LAK ΔSCF on r2SCAN geometries run on monoclinic HfO2(010) between TiN(001) electrodes, O atom (bonded to 4 Hf at 2.18 to 2.65 Å; 2.1 Å from the defect's centre; 3.8 Å into the monoclinic HfO2(010) from the electrode's outer plane) at interstitial H (1.7 Å into the monoclinic HfO2(010) from the electrode's outer plane) in a stack (remark: atoms' shifts narrowly missed their lab check; one small model of the interface; the stack has a lower, rebuilt form; includes a wider rearrangement of the stack; atoms move off their sites) finished: core-level O 1s binding-energy shift (relative to the same atom without the defect) = -0.96 eV
transition-state theory on ωB97M-V//r2SCAN+rVV10 run on OH-terminated amorphous HfO2 (6.7 OH nm⁻²), reaction [C4H10O3P]H* + Ru(EtCp)2 → [C4H10O3P]Ru(EtCp)* + EtCpH (Ru(EtCp)2 = bis(ethylcyclopentadienyl)ruthenium) at a full inhibitor layer of butylphosphonic acid (bound by BuPO3H2 + OH* → PC4H10O3* + H2O; 3.3 per nm²), A = 1.19 nm², P = 10 Pa (remark: not checked against measurements; from a constrained structure, not a true saddle; one patch of a glass that a learned potential made; with estimated vibrations) finished: Arrhenius activation energy of the reaction from the adsorbed state (250 °C) = 2.95 eV, log10 of the rate constant of the reaction from the adsorbed state in s⁻¹ (250 °C) = -16.0, log10 of the reverse rate constant in s⁻¹ (250 °C) = 2.1, log10 of the reaction probability per collision (250 °C) = -26.3
HSE06 run on Ga/F co-substituted polar orthorhombic ZrO2, Ga at 12.5% of the cation sublattice and F at 6.25% of the anion sublattice, σ = 0, Zr28Ga4O60F4 SQS (one configuration), monodomain, direction 1 = longest axis, direction 3 = +P defined from the fluorite structure (remark: not checked against measurements; uncertain, as one strain is very soft; functionals disagree widely) finished: piezoelectric constant d33 = 2.3 pm/V
HSE06-D3(BJ)//r2SCAN+rVV10 with a ωB97M-V cluster correction run on (2×1) Si(100) with one hydrogen atom chemisorbed on each atom of the surface dimers, etch step (*Si)SiBr3 → *SiBr + SiBr2(g) (SiBr2 leaving; once the site has reacted with 2 HBr), computational cell spanning 1.18 nm² in the surface plane (remark: r2SCAN+rVV10 missed its lab check on barriers; may include the relief of strain in an etched pit; the saddle may be that of another motion) finished: reverse barrier (from the adsorbed products) = 0.12 eV
PBEsol run on Ca-Hf co-doped wurtzite AlN with 16.7% Ca and 16.7% Hf on the cation sites, (0001) film, equibiaxial strain -3%, one SQS realization, cell contents Al32Ca8Hf8N48 (remark: not checked against measurements) finished: lattice constant a = 3.204 Å, lattice constant c = 5.294 Å
B2GP-PLYP-D3(BJ)//ωB97X-D3(BJ) run on ionizing electron–In(SiCl3)Cl2 collision producing InCl2 + SiCl3⁺ + 2e in the gas phase (remark: not checked against measurements) finished: thermochemical threshold energy at 0 K = 10.38 eV
PBE0-D3(BJ)//ωB97X-D3(BJ) run on NH2⁻ + SiF2 fragmentation channel in DEA to gaseous SiF2(NH2) (remark: not checked against measurements) finished: thermochemical threshold energy at 0 K = 2.11 eV
HSE06 (relaxed in HSE06) run on hydrogen interstitial (H_i) in a-In-Ga-Zn-O with In:Ga:Zn = 2:1:3 (remark: a learned potential made the glass; not checked against measurements; the RPA puts such levels lower in energy; some of its traps are shallow in r2SCAN, and may ionise in a larger cell) finished: standard deviation over samples of the transition level (+1/-1, between each charge's most stable site) = 0.27 eV
PBEsol run on Cu (space group Fm-3m), Ti on Cu's site next to a vacancy of Cu, in the lowest form on its migration path (remark: a rival form or path lies close; this method missed its lab check) finished: lowest principal value of the elastic dipole (positive if it expands the crystal) = -1.8 eV, middle principal value of the elastic dipole (positive if it expands the crystal) = 0.6 eV, highest principal value of the elastic dipole (positive if it expands the crystal) = 1.8 eV
harmonic transition-state theory on rev-vdW-DF2 run on bond scission in adsorbed CNH yielding CN* + H* on the Ni/Si termination of NiSi(010) (Miller indices for b < a < c) (remark: this method missed its lab check on barriers) finished: log10 of the forward rate constant in s⁻¹ (200 °C) = 5.5, log10 of the forward rate constant in s⁻¹ (300 °C) = 6.9, log10 of the forward rate constant in s⁻¹ (400 °C) = 7.8, log10 of the backward rate constant in s⁻¹ (300 °C, per site at unit coverages) = 4.4
r2SCAN-D4//PBE0-D3(BJ) run on the gas-phase reaction Zr(NEtMe)4 + H2O → Zr(NEtMe)3(OH) + HNEtMe (remark: not checked against measurements; the reactants first form a complex; the barrier from the reactants' complex may be much higher) finished: activation enthalpy at 298 K (one step, from separated reactants) = -33.5 kJ/mol
r2SCAN ΔSCF on r2SCAN+rVV10 geometries run on MgO(100) (clean surface), surface O atom (bonded to 4 Mg, and to Si of the adsorbate; 0.3 Å above the adsorbate-free surface's top heavy atom) beside reacted trisilylamine (rearranged), surface coverage 0.71 nm⁻² (remark: its lab check passed, but had no case like this; other products may be lower) finished: core-level O 1s binding energy (from the vacuum level of the adsorbate-free surface, calibrated to one measured line) = 535.76 eV, core-level O 1s binding-energy shift (relative to the substrate's own line) = 1.89 eV, initial-state part of the O 1s shift (relative to the substrate's own line) = 1.87 eV, final-state (screening) part of the O 1s shift (relative to the substrate's own line) = 0.02 eV
r2SCAN+rVV10 run on pristine W(110), reaction Zr(NMe2)4 → Zr(NMe2)3* + NMe2* (Zr(NMe2)4 = tetrakis(dimethylamido)zirconium) at a full inhibitor layer of acetic acid (bound by AcOH → C2H3O2* + ½ H2; 7.4 per nm²), less one molecule per cell,, cell footprint 1.48 nm² (remark: not checked against measurements; a higher saddle may lie on the way; from a constrained structure, not a true saddle; the inhibitors move aside, over an unknown barrier) finished: transition-state energy (relative to the separated reactants) = 2.27 eV, activation barrier (from the adsorbed state) = 2.83 eV, shift of the transition-state energy by the inhibitor (inhibited less uninhibited surface, each at its best site) = 5.98 eV
r2SCAN+rVV10 run on bare anatase TiO2(101) after fluorine-for-oxygen substitution (0.9 O nm⁻² replaced, F:O exchange ratio 2:1), reaction O(surface) + 2 HF(g) → 2 F(surface) + H2O(g), simulation cell with a 1.16 nm² cross-section parallel to the surface (remark: not checked against measurements) finished: mean reaction energy (from zero up to this coverage) = -1.55 eV
CCSD(T)//ωB97X-D3(BJ) run on the gas-phase dissociative electron attachment e⁻ + GaH(PH3) → GaH⁻ + PH3 (remark: not checked against measurements) finished: thermochemical threshold energy at 0 K = 0.07 eV
r2SCAN with spin–orbit coupling + Boltzmann transport with a constant mean free path run on ZrP2 (space group Pnma), r2SCAN structure, axes b < a < c (remark: not checked against measurements) finished: transverse orbital magnetoresistance Δρ/ρ (averaged over three axes, with field times mean free path at 100 T nm) = 2.6 %, transverse orbital magnetoresistance Δρ/ρ (averaged over three axes, with field times mean free path at 1000 T nm) = 84 %, longitudinal orbital magnetoresistance Δρ/ρ (averaged over three axes, with field times mean free path at 100 T nm) = 0.80 %, longitudinal orbital magnetoresistance Δρ/ρ (averaged over three axes, with field times mean free path at 1000 T nm) = 19 %
DLPNO-CCSD(T)/CBS//B3LYP-D4 plus ωB97M-V/SMD solvation run on Si-Si scission by HF(aq) (Si model cluster: Si(SiH3)2(OH)-SiH3), no further explicit waters, etchant at 1 mol/L, direct path with no adduct (remark: this method missed its lab check; the change with temperature is unreliable) finished: log10 of the Eyring rate per bond in s⁻¹ (80 °C, 1 mol/L of etchant) = -14.2
r2SCAN-D4//ωB97X-D3(BJ) run on process AsFCl(g) + e⁻ → AsCl(g) + F⁺(g) + 2e⁻ (remark: not checked against measurements) finished: thermochemical threshold energy at 0 K = 21.92 eV
r2SCAN+rVV10 run on pseudomorphic Pt on bare TiN(100), 2 monolayers finished: work function = 5.77 eV, shortest distance from the first layer to substrate N = 2.04 Å, Bader charge per atom of the first layer = -0.15 e, magnitude of the top layer's Hirshfeld spin moment per atom = 0.00 μB, top layer's d-band centre relative to the Fermi level = -1.71 eV
RPBE//rev-vdW-DF2 run on tetragonal Nb4N3 (remark: not checked against measurements) finished: harmonic enthalpy of formation at 298 K (from solid Nb and N2 gas at 1 bar) = -0.838 eV/atom
ωB97M-V without VV10//ωB97X-D3(BJ) run on gaseous BCl2(OSiMe3), name: dichloro(trimethylsiloxy)borane (remark: not checked against measurements) finished: mean static electronic polarizability = 15.7 Å³
scalar-relativistic Hartree-Fock run on an isolated pair of neutral Zr and Xe atoms, lowest electronic state found, spin-unrestricted (remark: unlike r2SCAN's) finished: net number of unpaired spins (2 Å apart) = 4
optB88-vdW//rev-vdW-DF2 run on loss of one H atom from adsorbed CH3C(CH)C(CH3)CHO to the Ru(10-15) surface, leaving CH3C(C)C(CH3)CHO* and H* (remark: the same calculation in rev-vdW-DF2 missed its lab check) finished: activation barrier from the adsorbed reactant = 0.23 eV
r2SCAN-D4//ωB97X-D3(BJ) run on gas-phase ion-pair formation e⁻ + ZnMePh → ZnMe⁺ + Ph⁻ + e⁻ (remark: not checked against measurements) finished: thermochemical threshold energy at 0 K = 9.89 eV
r2SCAN+rVV10 run on layered hexagonal GaN doped with 16.7 cat% Gd, held flat, pinned to the wurtzite polymorph's (0001) surface mesh, biaxial in-plane strain of -3%, cation disorder from a single Ga40Gd8N48 SQS finished: mean Bader charge of Ga = 1.61 e, mean Bader charge of Gd = 1.94 e, mean Bader charge of N = -1.66 e
PBEsol + non-self-consistent spin-orbit coupling on rescaled r2SCAN geometries run on molybdenum silicide MoSi2 (space group I4/mmm), free-standing 1.26 nm diameter [100] nanowire, 30-atom Mo10Si20 repeat unit finished: density of states at the Fermi level = 0.394 states/(eV atom)
r2SCAN-D4//ωB97X-D3(BJ) run on gas-phase dissociation InMe2(CH2Ph) → InMe2 + CH2Ph (remark: not checked against measurements) finished: bond dissociation energy at 0 K = 1.96 eV
r2SCAN+rVV10//rev-vdW-DF2 run on CH3NC(a) → CH2NC(a) + H(a) on the Si-terminated (110) face of Mo5Si3 (remark: not checked against measurements) finished: reaction energy (each species adsorbed separately) = 0.10 eV
r2SCAN+rVV10//rev-vdW-DF2 run on Ir(C2H4)2(acac) adsorbed on Ir(211) precovered with 4.4 Al per nm², 1.82 nm² cell, acac: acetylacetonate (remark: the same calculation in rev-vdW-DF2 missed its lab check on clean surfaces; an adsorbed state may be short-lived) finished: adsorption energy (negative if bound) = -3.50 eV
r²SCAN run on baddeleyite (ZrO2), substitutional Cu on the Zr site, defect charge of -3 (remark: such values missed their lab check, which had only other elements) finished: initial-state Zr 3d binding-energy shift from the perfect crystal (one atom 3.0 Å from the defect's centre) = -0.65 eV, initial-state Zr 3d binding-energy shift from the perfect crystal (one atom 3.3 Å from the defect's centre) = -0.56 eV, initial-state Zr 3d binding-energy shift from the perfect crystal (one atom 3.4 Å from the defect's centre) = -0.78 eV, initial-state Zr 3d binding-energy shift from the perfect crystal (one atom 3.5 Å from the defect's centre, the 3rd highest in value of 3 sorts there) = -0.74 eV, initial-state Zr 3d binding-energy shift from the perfect crystal (one atom 3.5 Å from the defect's centre, the 2nd highest in value of 3 sorts there) = -0.56 eV, initial-state Zr 3d binding-energy shift from the perfect crystal (one atom 3.5 Å from the defect's centre, the highest in value of 3 sorts there) = -0.45 eV
HSE06 on r2SCAN geometries run on amorphous In-Ga-Zn-O (In:Ga:Zn = 2:1:1), O atom (bonded to 1 In, 1 Ga and 1 Zn; 2.74 Å from the defect) at an O vacancy holding one H (charge +1; as H on metal; the missing O was bonded to 1 In and 2 Ga; nearest metals In at 1.9 Å, Ga at 2.4 Å, Ga at 2.7 Å, Zn at 3.2 Å and Zn at 3.3 Å) (remark: such values missed their lab check; a learned potential made the glass) finished: quadrupole coupling C_Q of ¹⁷O = 5.75 MHz
transition-state theory on rev-vdW-DF2//r2SCAN+rVV10 run on OH-terminated amorphous Al2O3 (7.2 OH nm⁻²), reaction MoO2Br2 → MoO2Br* + Br* at a full inhibitor layer of acetylacetone (enol) (bound by Hacac + OH* → C5H7O2* + H2O; 3.6 per nm²), less one molecule per cell,, A = 1.11 nm², P = 10 Pa (remark: not checked against measurements; a product has no bond to the surface, and might desorb; from a constrained structure, not a true saddle; one patch of a glass that a learned potential made; the product can fall back, so it assumes a further step that takes 1 s; the slab has a lower form; with estimated vibrations) finished: log10 of the net rate per site in s⁻¹, ignoring competing reactions (250 °C) = -4.3, log10 of the net rate per site in s⁻¹, ignoring competing reactions (400 °C) = -6.3, log10 of the net rate per site in s⁻¹, ignoring competing reactions (550 °C) = -7.7